DFT results

[PBEsol ΔSCF on r²SCAN+rVV10 geometries] clean monoclinic ZrO2(-111) surface, surface Zr atom (bonded to 6 O, and to N of the adsorbate; 1.4 Å below the adsorbate-free surface's top heavy atom) beside intact adsorbed NF3, surface coverage 0.75 nm⁻² (remark: its lab check passed, but had no case like this; at best metastable, as a reacted form is lower; less sure for a transition metal in a compound): Zr 3d5/2 binding energy shift relative to the substrate peak = 0.03 eV
[r²SCAN ΔSCF on r²SCAN+rVV10 geometries] Si(100)(2×1) with 0.5 ML NH2 and 0.5 ML H paired on each dimer, with NH2 confined to one side of the row, Zr atom (bonded to 4 N, and to N of the surface) of intact adsorbed Zr(NMe2)4, surface coverage 0.85 nm⁻² (remark: not checked against measurements; less sure for a transition metal in a compound): ΔBE(Zr 3d5/2) relative to Zr bonded to 4 N in gas-phase Zr(NMe2)4 = -0.98 eV, initial-state part of the Zr 3d5/2 shift (relative to Zr bonded to 4 N in gaseous Zr(NMe2)4) = 0.07 eV, final-state (screening) part of the Zr 3d5/2 shift (relative to Zr bonded to 4 N in gaseous Zr(NMe2)4) = -1.05 eV